## rhombohedral Tl4Sc3NpTe8 (space group R-3m)
r2SCAN+rVV10 results
energy above the ground-state hull: 13 meV per atom
E_coh: 3.99 eV atom⁻¹
density: 7.11 g cm⁻³
SOC-corrected formation energy: -1.002 eV atom⁻¹

## Rb2CeAg2Se4 (space group C2/m)
HSE results
theoretical direct gap Eg^dir: 1.42 eV
theoretical band gap with SOC: 1.03 eV
theoretical smallest same-k valence-to-conduction gap with SOC: 1.30 eV

## rhombohedral LiTlPb2Br6 (space group R3)
r2SCAN+rVV10 shifted to the HSE06 gap results
direct absorption onset at α = 1 μm⁻¹: 3.48 eV
theoretical blueshift of the absorption onset from the bandgap: 0.03 eV
direct absorption onset at α = 10 μm⁻¹: 3.88 eV
α_dir(589 nm): 0.00 per μm
ideal solar cell efficiency for a 0.5 μm thick absorber with direct absorption only: 1.3 %

## monoclinic Sr2Zn3Ga (space group Cm)
r²SCAN results
ΔEf: -0.34 eV atom⁻¹

## tetragonal CaAgScF6 (space group P4_2nm)
r2SCAN shifted to the HSE06 gap results
ordinary index no at 589 nm (E ⊥ c): 1.50
real part of the refractive index for E ∥ c at 589 nm: 1.52

## orthorhombic Cs2PdBi2 (space group Cmcm)
r2SCAN+rVV10 shifted to the HSE06 gap results
theoretical blueshift of the absorption onset from the bandgap: 0.28 eV
direct absorption onset at α = 10 μm⁻¹: 1.36 eV
α_dir(589 nm): 42 per μm
ideal solar cell efficiency for a 0.5 μm thick absorber with direct absorption only: 23.8 %

## tetragonal LaCeH4 (space group P4/mmm)
r²SCAN results
cerium 4f occupation number per atom: 1.1
Ce 4f-band center vs. EF (occupied states): -0.51 eV
hydrogen 1s occupation number per atom: 1.1
H 1s-band center vs. EF (occupied states): -4.29 eV

## NiMnTe2 (space group P21/c)
r2SCAN+rVV10 results
total magnetic moment per atom: 0.78 Bohr magnetons per atom

## hexagonal Mg2PdGa3 (space group P6_3/mmc)
r²SCAN results
lightness in the CIE L*a*b* color space: 87
a*: 0.00
colour coordinate b*: 1
chroma C*: 1

## orthorhombic BaSrIn (space group Pnma)
r²SCAN results
average QTAIM charge of Ba: 0.97 e
average QTAIM charge of Sr: 1.17 e
average QTAIM charge of In: -2.14 e

## orthorhombic CsLiHgS2 (space group Cmme)
r2SCAN+rVV10 results
hole eff. mass (c direction): 1.6 m₀
hole effective mass along [010]: 1.8 m₀
hole effective mass along the a axis: 2.7 m₀

## YAlSe3 (space group Ama2)
r2SCAN+rVV10 results
remark: elastically unstable
density: 4.06 g cm⁻³